{"compound": "tetragonal copper zinc aluminum selenide (CuZn2AlSe4)", "space_group": "I-42m, No. 121", "system": "vacant Cu site (VCu)", "method": "DD-RSH-CAM", "(0/−1) thermodynamic transition level above the valence band edge [eV]": 0.11, "(0/−1) thermodynamic transition level below the conduction band edge [eV]": 2.88}
{"compound": "PbAs2O6", "space_group": "P-31m", "system": "interstitial O", "method": "r2SCAN with HSE06 band edges", "(+1/0) thermodynamic transition level above the valence band edge [eV]": 0.44, "(+1/0) thermodynamic transition level below the conduction band edge [eV]": 3.42, "(0/−1) thermodynamic transition level above the valence band edge [eV]": 2.22, "(0/−1) thermodynamic transition level below the conduction band edge [eV]": 1.64, "(−1/−2) thermodynamic transition level above the valence band edge [eV]": 2.30, "(−1/−2) thermodynamic transition level below the conduction band edge [eV]": 1.56}
{"compound": "Sr2Pt3ZnSi4", "space_group": "P-4m2", "system": "neutral Sr vacancy, Sr-rich", "method": "r2SCAN meta-GGA", "formation energy without structural relaxation [eV]": 4.02, "total moment difference (final − initial) [μB]": 0.0}
{"compound": "Mn0.214Mg0.786V2O6", "space_group": "C2/m, No. 12", "system": "random solid solution", "method": "r2SCAN+U", "mean magnitude of ms(Mn) inside atomic spheres [μB]": 4.09}
{"compound": "Mg4Te3S", "space_group": "Pmn21", "system": "N on S's site", "method": "r2SCAN+rVV10 with HSE06 band edges", "remark": "further charges may be stable", "zero-phonon energy for electron capture at a centre of charge 0 [eV]": 2.57, "reorganisation energy λ for electron capture by a centre of charge 0 [eV]": 0.86, "average phonon energy for electron capture in charge state 0 [meV]": 19, "lower-bound Huang-Rhys factor for capture of an electron by the defect with charge 0": 44.6, "classical nonradiative multiphonon (NMP) barrier for electron capture in charge state 0 [eV]": 0.85, "emission peak energy for radiative electron capture in charge state 0 [eV]": 1.71}
{"compound": "wurtz-stannite Ag2CdGeS4", "system": "Al incorporated on the Ge sublattice (AlGe), in the growth that favours it most", "method": "r2SCAN with HSE06 band edges", "remark": "further charges may be stable", "defect formation energy ΔHD,q (q = +1, EF = EV) [eV]": 1.14, "defect formation energy ΔHD,q (q = 0, EF = EV) [eV]": 1.17, "defect formation energy ΔHD,q (q = -1, EF = EV) [eV]": 1.17}
{"compound": "monoclinic Ti2Rh2SbAs", "space_group": "Pm, No. 6", "system": "vacant As site (VAs), site 1b at 0.62 0.5 0.37", "method": "r2SCAN with HSE06 band edges", "remark": "further charges may be stable", "zero-phonon energy for electron capture at a centre of charge 0 [eV]": 0.79, "reorganisation energy λ for electron capture by a centre of charge 0 [eV]": 0.13, "average phonon energy for electron capture in charge state 0 [meV]": 22, "lower-bound Huang-Rhys factor for capture of an electron by the defect with charge 0": 5.9, "classical nonradiative multiphonon (NMP) barrier for electron capture in charge state 0 [eV]": 0.81, "emission peak energy for radiative electron capture in charge state 0 [eV]": 0.66}
{"compound": "triclinic barium yttrium aluminum selenide (Ba2YAlSe5)", "space_group": "P-1, No. 2", "system": "Mg incorporated on the Al sublattice (MgAl), in the growth that favours it most", "method": "r2SCAN+rVV10 with HSE06 band edges", "remark": "further charges may be stable", "formation energy for EF in the middle of the band gap [eV]": 0.32}
{"compound": "orthorhombic titanium vanadium carbide (Ti3VC2)", "space_group": "Imma, No. 74", "system": "(010) face, terminated by Ti over TiVC2", "method": "r2SCAN meta-GGA", "work function [eV]": 3.48}
{"compound": "(001) triclinic C7H7NO5U surface", "space_group": "P-1, No. 2", "system": "terminated by 2 H over H", "method": "r2SCAN+rVV10", "surface energy [J m⁻²]": 0.11}
{"compound": "cubic ordered Mg0.75Cd0.25Te", "space_group": "P-43m, No. 215", "system": "Ni incorporated on the Mg sublattice (NiMg)", "method": "HSE06 hybrid DFT", "(0/−1) thermodynamic transition level above the valence band edge [eV]": 1.70, "(0/−1) thermodynamic transition level below the conduction band edge [eV]": 1.06}
{"compound": "(0001) 2H-MoSe2 surface", "space_group": "P63/mmc, No. 194", "system": "terminated by Se over Mo, from the bulk band edges", "method": "r2SCAN+rVV10", "CBM depth below vacuum [eV]": 4.21}
{"compound": "FeAl", "space_group": "P4/mmm", "system": "(100) surface, ending in half a plane of Fe over Al", "method": "r2SCAN meta-GGA", "direction-averaged surface stress (tensile positive) [N/m]": 2.2}
{"compound": "orthorhombic lanthanum niobium oxide (La3NbO7)", "space_group": "Cmcm, No. 63", "system": "vacant O site (VO), site 16h at 0.12 0.31 0.53", "method": "r2SCAN with HSE06 band edges", "remark": "further charges may be stable; The perfect crystal gains by a distortion that a defect or a carrier set off in another calculation, so it is probably unstable at 0 K, and these numbers are for the undistorted form", "spectral width of the emission at T = 300 K (h⁺ capture, initial q = +1) [eV]": 0.58}
{"compound": "tetragonal calcium manganese phosphide (CaMn2P2)", "space_group": "I4/mmm, No. 139", "system": "(103) face, terminated by Mn over P, from the bulk band edges", "method": "HSE06 hybrid DFT", "ionization potential (IP) [eV]": 4.00}
{"compound": "(011) orthorhombic BaCuScSeS2 surface", "space_group": "Cmcm, No. 63", "system": "terminated by Cu over SeS, from the bulk band edges", "method": "r2SCAN meta-GGA", "CBM depth below vacuum [eV]": 4.06}
{"compound": "tetragonal barium telluride (BaTe3)", "space_group": "P-421m, No. 113", "system": "vacant Ba site (VBa), in the growth that favours it most", "method": "r2SCAN+rVV10 with HSE06 band edges", "formation energy for EF in the middle of the band gap [eV]": 0.87}
{"compound": "cubic calcium platinum silicide (CaPtSi)", "space_group": "P213, No. 198", "system": "(110) face, terminated by half a plane of Ca over CaPtSi", "method": "r2SCAN meta-GGA", "vertical relaxation of surface calcium (negative towards the centre of the slab) [Å]": -0.41}
{"compound": "tetragonal gallium iridium oxide (GaIrO4)", "space_group": "I41md, No. 109", "system": "(100) face, terminated by O over GaIrO2", "method": "r2SCAN meta-GGA", "work function [eV]": 6.28}
{"compound": "monoclinic AsO2", "space_group": "P21/m, No. 11", "method": "r2SCAN+rVV10", "layer thickness d (between outermost atomic centres) [Å]": 3.06, "centre-to-centre layer separation in the crystal [Å]": 5.31, "distance of closest approach between atoms of different layers [Å]": 2.99}
{"compound": "trigonal tin telluride (Sn5Te7)", "space_group": "P-3m1, No. 164", "system": "neutral vacant Te site (VTe), site 2d at 1/3 2/3 0.65, Te-rich", "method": "r2SCAN+rVV10", "formation energy without structural relaxation [eV]": 1.35}
{"compound": "hexagonal lanthanum cobalt silicide (LaCo6Si4)", "space_group": "P-6m2, No. 187", "system": "(10-10) face, terminated by half a plane of La over 2 Co", "method": "r2SCAN meta-GGA", "work function [eV]": 2.51}
{"compound": "hexagonal Sc3PdPt2In3 intermetallic", "space_group": "P-62m, No. 189", "system": "(11-20) face, terminated by In over 2 Sc", "method": "r2SCAN meta-GGA", "work function [eV]": 3.69}
{"compound": "8H-SiC", "method": "r2SCAN with HSE06 band edges", "remark": "only lower bounds", "p-type pinning energy E_pin(p) − E_VBM [eV]": -0.64, "n-type Fermi-level limit below the conduction band edge [eV]": -1.82}